Computed values

Crystal, Symmetry, System, Theory, Surface energy [J/m2]
Pt3Al2 intermetallic, "P6_3/mmc, #194", "(0001) surface, 13.0 Å thick", MEAM (force field), 1.4